First-principles data

| Formula | Symmetry | Theory | Result |
|---|---|---|---|
| MgMnRh₁₄ | No. 123 | DFT-r2SCAN | largest local spin moment inside an integration sphere 3.74 Bohr magnetons |
| Sr₂CoPdN | No. 123 | DFT-r2SCAN | largest local spin moment inside an integration sphere 1.40 Bohr magnetons |
| Rb₂OsCl₅F | No. 107 | r2SCAN+rVV10 | largest local spin moment inside an integration sphere 0.92 Bohr magnetons |
| LiCoGaF₆ | No. 102 | r2SCAN+U | largest local spin moment inside an integration sphere 2.65 Bohr magnetons; relative energy of the lowest-lying non-altermagnetic spin structure (lowest altermagnet taken as zero) -0.7 meV per magnetic atom |
| Fe₄CoSi | No. 123 | DFT-r2SCAN | largest local spin moment inside an integration sphere 2.94 Bohr magnetons |
| Tl₂VBr₅Cl | No. 107 | r2SCAN+U+rVV10 | largest local spin moment inside an integration sphere 1.00 Bohr magnetons |
| Fe₂OF₃ | No. 31 | r2SCAN+U | largest local spin moment inside an integration sphere 3.85 Bohr magnetons; relative energy of the lowest-lying non-altermagnetic spin structure (lowest altermagnet taken as zero) -4.9 meV per magnetic atom |
| ScCoSb | F-43m | DFT-r2SCAN | largest local spin moment inside an integration sphere 0.92 Bohr magnetons |
| Sr₂NiPoO₆ | No. 12 | r2SCAN+U | largest local spin moment inside an integration sphere 1.65 Bohr magnetons |
| NiFeTe₃ | No. 188 | DFT-r2SCAN | largest local spin moment inside an integration sphere 2.93 Bohr magnetons; relative energy of the lowest-lying non-altermagnetic spin structure (lowest altermagnet taken as zero) -94 meV per magnetic atom |
| Ba₂CrTaO₆ | No. 225 | r2SCAN+U | largest local spin moment inside an integration sphere 2.44 Bohr magnetons |
| Fr2NpBr6 | Fm-3m | r2SCAN+U | largest local spin moment inside an integration sphere 2.99 Bohr magnetons |
| KCmO₂ | No. 166 | DFT-r2SCAN | largest local spin moment inside an integration sphere 6.40 Bohr magnetons |
| KBaNpO4 | I4mm | r2SCAN+U | largest local spin moment inside an integration sphere 1.74 Bohr magnetons |
| Y₃RuO₇ | No. 38 | DFT-r2SCAN | largest local spin moment inside an integration sphere 1.52 Bohr magnetons; average spin splitting in the highest 1 eV of occupied states 0.016 eV; splitting between spin-up and spin-down bands averaged over the bottom 1 eV of empty states 0.007 eV; relative energy of the lowest-lying non-altermagnetic spin structure (lowest altermagnet taken as zero) -0.5 meV per magnetic atom |
| VPd₃Au₂ | No. 65 | DFT-r2SCAN | largest local spin moment inside an integration sphere 1.78 Bohr magnetons |